Calculated properties

HSE06 on r2SCAN geometries run on amorphous In2O3, In atom (bonded to 4 O and 1 H; to 5 O without the defect; 2.37 Å from the defect) at an O vacancy holding one H (charge +1; as H on metal; the missing O was bonded to 4 In; nearest metals In at 2.0 Å, In at 2.3 Å, In at 2.4 Å, In at 2.8 Å and In at 4.0 Å) (remark: such values missed their lab check, which had only other elements; a learned potential made the glass) finished: C_Q(¹¹⁵In) = -251 MHz